Simulation summary

[LAK on r2SCAN geometries] amorphous In-Ga-Zn oxide (In:Ga:Zn = 2:1:1), In atom (bonded to 6 O; 3.39 Å from the defect) at interstitial H (charge -1; as a hydroxyl; nearest metals In at 2.7 Å, In at 2.8 Å, In at 2.9 Å, Ga at 2.9 Å and Ga at 2.9 Å) (remark: such values missed their lab check, which had only other elements; a learned potential made the glass; metals trap two of the electrons, and in HSE06 such forms are almost never as stable as charge +1; includes a lasting rearrangement of the glass; the sign means little, as η is near 1): ¹¹⁵In quadrupole coupling C_Q (eQV_zz/h) = -153 MHz
[detailed balance with unit sticking on r2SCAN+rVV10//rev-vdW-DF2] Cu(hfac)(vtms) adsorbed on Al-terminated θ-CuAl2(001), hfac: hexafluoroacetylacetonate, vtms: vinyltrimethylsilane, SiC5H12 (remark: the same calculation in rev-vdW-DF2 missed its lab check on binding energies): log10(k_des/s⁻¹) at 200 °C = -18.1, log10(k_des/s⁻¹) at 300 °C = -11.5, log10(k_des/s⁻¹) at 400 °C = -7.0
[HSE06 on r2SCAN geometries] non-crystalline In–Ga–Zn oxide with [In]:[Ga]:[Zn] = 3:2:1, O atom (neighbours Ga at 1.83 Å (which has 3 O), Zn at 1.98 Å (4 O), In at 2.17 Å (6 O); 3.24 Å from the defect) at an O vacancy (charge +1; the missing O was bonded to 2 In and 2 Ga; nearest metals Ga at 1.8 Å, Ga at 1.9 Å, In at 2.2 Å, In at 2.4 Å and Ga at 3.5 Å) (remark: not checked against measurements; a learned potential made the glass; this form is never the stable one in HSE06): contact hyperfine parameter for O-17 = -31.2 MHz, smallest-magnitude principal value of the ¹⁷O hyperfine tensor = -18.6 MHz, intermediate-magnitude principal value of the ¹⁷O hyperfine tensor = -19.0 MHz, principal value of A(¹⁷O) with the largest magnitude = -56.2 MHz
[PBEsol on r2SCAN geometries] molybdenum in place of an copper atom in amorphous Cu₅₀Ta₅₀, mean across local environments, one per site (remark: not checked against measurements; a learned potential made the glass; some hops differ from the host atom's; only 2 sites gave a value; sites were chosen for an easy hop of the host's atom): Eb(solute–V_Cu), neighbouring pair, positive for attraction = 0.33 eV
[r2SCAN+rVV10] Cl₂/α-cristobalite SiO₂(101) with 4.9 Si–CH₃ nm⁻², coverage 0.61 per nm², reacted: split into CH3Cl (with CH3 from the surface, unbound) and Cl (on Si), 1 Cl-Cl bond opened (remark: not checked against measurements; other products may be lower): ΔE_ads, reactive, from the gas phase (exothermic < 0) = -2.39 eV
[ωB97X-D3(BJ)] transition state of the gas-phase oxidative addition Ru(CH3)Cp(CO) + NH3 → RuH(CH3)(NH2)Cp(CO), reaction path with spin multiplicity 1: magnitude of ν_imag = 914 cm^-1, sum of Hirshfeld atomic charges Σq over the fragment from reactant 1 = 0.14 e
[DD-PBE0 on HSE06 geometries] diamond cubic Si in Fd-3m, Ge on Si's site next to interstitial Co, charge +1, spin 1, about C2v symmetry, nucleus: Si with 4 Si at 2.35 to 2.36 Å, 4.52 Å from the atom with the most spin, mean of 4 alike: Voronoi atomic spin population ρ = 0.010 electrons
[rev-vdW-DF2] the reaction Ta(NH3)F2* → TaF2* + NH3* on N-terminated ε-TaN(10-11) (remark: the barrier may be too low, as DFT didn't follow the whole path): dTS(Ta-N), breaking bond = 2.90 Å, ν‡ (magnitude of the imaginary frequency, fixed slab) = 84 cm^-1, net QTAIM charge on the adsorbate in the transition state = 0.43 e, ΔZPE‡ (forward) = -0.02 eV
[RPBE//r2SCAN+rVV10] (111) surface of copper with one adatom, reaction Cu(tfac)* + Htfac(g) → Cu(tfac)2* + 0.5 H2(g) (tfac = trifluoroacetylacetonate) at the added Cu atom (originally bonded to 3 Cu), 1.37 nm² surface cell (remark: not checked against measurements; a state may be metastable; crowded by its periodic images): ΔE_uptake of the ligand = 1.89 eV
[ωB97M-V/SMD//B3LYP-D4] first transition state in the aqueous cleavage of the Al-N bond of [Al(OH)3-NH2]⁻ (a cluster model of AlN in an alkali) by HF with H3O⁺, 3 further explicit waters, etchant at 1 mol/L, its parts already together, a path on which the metal first binds the new group; at this point: Al-F forms and 3 H transfers: Al–N(leaving group) Wiberg bond index = 0.38, partial charge on the central Al from IAO population analysis = 1.50 e, IAO atomic charge on the departing N atom = -0.81 e, Al-F Wiberg bond order (forming bond) = 0.15
[RPBE//rev-vdW-DF2] the reaction Mo(NH2)I* → Mo(NH)I* + H* on Mo/N-terminated β-Mo2N(001) (remark: this method puts whole depositions too far uphill; the program warned about an electronic state): surface reaction energy ΔE, each adsorbate in its own cell = 0.06 eV
[ωB97X-D3(BJ)] gaseous 4-ClC6H4NH2⁺, doublet, cation of: 4-chloroaniline: stockholder (Hirshfeld) charge on the NH₂ group = 0.33 e, Hirshfeld charge of the least positive C atom among those carrying no H = 0.07 e, most positive Hirshfeld partial charge on any carbon atom not bound to hydrogen = 0.12 e, net Hirshfeld charge on each CH fragment = 0.09 e, net Hirshfeld charge on the Cl atom = 0.12 e, Hirshfeld spin density on the NH₂ group = 0.26